{"formula": "Mo2Pd3Au3", "sg": "Pmmn", "xc": "SOGGA11", "net magnetic moment μ [μB/atom]": 0.0}
{"formula": "MnIr2Sn4", "sg": "R-3m, no. 166", "xc": "PBEsol+SOC", "remark": "not the ground state", "net magnetic moment μ [μB/atom]": 0.5}
{"formula": "Co2AgCu", "sg": "P4mm", "xc": "PBEsol", "net magnetic moment μ [μB/atom]": 0.8}
{"formula": "MnFe2Si", "sg": "P4/mmm", "case": "spins parallel", "measured": "MnFe2Si (L2_1, Fm-3m): saturation moment per atom 0.583 μB", "xc": "TASK", "net magnetic moment μ [μB/atom]": 0.8}
{"formula": "ZrNbCr2Ge2", "sg": "P4mm, no. 99", "xc": "LDA", "net magnetic moment μ [μB/atom]": 0.1}
{"formula": "Mo2VSe6", "sg": "C2/m", "xc": "r2SCAN+rVV10", "net magnetic moment μ [μB/atom]": 0.1}
{"formula": "Heusler MnCo2Si", "sg": "Fm-3m", "case": "-2% biaxial strain in the (111) plane", "measured": "unstrained MnCo2Si (Fm-3m): saturation moment per atom 1.27 μB", "xc": "r2SCAN", "net magnetic moment μ [μB/atom]": 1.2}
{"formula": "Fe5Al6", "sg": "Immm, no. 71", "case": "(010) plane strained biaxially by +0.5%", "xc": "r2SCAN", "net magnetic moment μ [μB/atom]": 0.7}
{"formula": "Ti2Ag", "sg": "Cmcm, no. 63", "xc": "HSE06", "net magnetic moment μ [μB/atom]": 0.7}
{"formula": "Fe5Ge3", "sg": "I4/mcm, no. 140", "measured": "Fe5Ge3 (B8_2, P63/mmc): saturation moment per atom 1 μB (0 K)", "xc": "r2SCAN", "net magnetic moment μ [μB/atom]": 1.5}
{"formula": "MnFe3Co2Ni2", "sg": "Amm2, no. 38", "case": "pressure: 15 GPa", "xc": "r2SCAN", "net magnetic moment μ [μB/atom]": 1.5}
{"formula": "Ca3FeNb2O9", "sg": "P-3m1", "xc": "optB86b-vdW", "net magnetic moment μ [μB/atom]": 0.1}
{"formula": "HMnOF", "sg": "Cmc21, no. 36", "xc": "r2SCAN", "net magnetic moment μ [μB/atom]": 0.0}
{"formula": "NpCuPO", "sg": "P4/nmm, no. 129", "case": "uniaxial strain ∥ [001]: +2.4%", "xc": "PBEsol", "net magnetic moment μ [μB/atom]": 0.8}
{"formula": "HfMoVS6", "sg": "P312, no. 149", "xc": "rev-vdW-DF2", "net magnetic moment μ [μB/atom]": 0.1}
{"formula": "CuSn3O4", "sg": "I4mm, no. 107", "xc": "r2SCAN", "remark": "not the ground state", "net magnetic moment μ [μB/atom]": 0.1}
{"formula": "BaAl2V2O8", "sg": "P-3, no. 147", "case": "at the lattice parameters of BaAl2Zr2O8", "xc": "SCAN", "net magnetic moment μ [μB/atom]": 0.2}
{"formula": "alpha-BiFeO3", "measured": "BiFeO3 (perovskite): saturation moment per atom 0.01 μB (in a saturating field, 5 K, weak ferromagnetism of canted antiferromagnet, epitaxial film, SQUID magnetometry)", "xc": "PBEsol", "net magnetic moment μ [μB/atom]": 0.0}
{"formula": "hematophanite (Pb4Fe3O8Cl)", "case": "pressure: 12 GPa", "xc": "mBEEF", "net magnetic moment μ [μB/atom]": 0.8}
{"formula": "MnPt6In", "sg": "P4/mmm, no. 123", "xc": "PBEsol+SOC", "net magnetic moment μ [μB/atom]": 0.5}
{"formula": "Ti6CoZn", "sg": "I4/mmm, no. 139", "xc": "r2SCAN", "net magnetic moment μ [μB/atom]": 0.1}
{"formula": "Mn3Pt7", "sg": "C2/m, no. 12", "case": "uniaxial strain ∥ [010]: -1%", "xc": "r2SCAN", "net magnetic moment μ [μB/atom]": 1.4}
{"formula": "TlMnF3", "sg": "Pm-3m", "case": "+1% uniaxial strain along [001]", "xc": "HSE06", "net magnetic moment μ [μB/atom]": 0.0}
{"formula": "Fe3Au2", "sg": "P4/mmm", "xc": "rev-vdW-DF2", "net magnetic moment μ [μB/atom]": 1.6}
{"formula": "CrFe2Ni9", "sg": "P4/mmm, no. 123", "xc": "r2SCAN", "net magnetic moment μ [μB/atom]": 1.2}
{"formula": "BaNiS2O8", "sg": "R-3, no. 148", "xc": "MS0", "net magnetic moment μ [μB/atom]": 0.2}
{"formula": "NpI3", "sg": "P63/m, no. 176", "xc": "AM05+U", "net magnetic moment μ [μB/atom]": 1.0}
{"formula": "Rh4CoSi2", "sg": "R-3m, no. 166", "case": "UUD spin structure", "xc": "HLE17", "net magnetic moment μ [μB/atom]": 0.1}
{"formula": "FeCo3Pd", "sg": "P21/m, no. 11", "xc": "r2SCAN", "net magnetic moment μ [μB/atom]": 1.8}
{"formula": "MnGeI4", "sg": "C2/m, no. 12", "xc": "rVV10", "net magnetic moment μ [μB/atom]": 0.8}
{"formula": "Nb4Mn4Ni4GaSi3", "sg": "P-43m, no. 215", "xc": "r2SCAN", "remark": "doubtful", "net magnetic moment μ [μB/atom]": 0.4}
{"formula": "Cr2FeCo9N3", "sg": "P-3m1, no. 164", "xc": "HSE06", "net magnetic moment μ [μB/atom]": 1.7}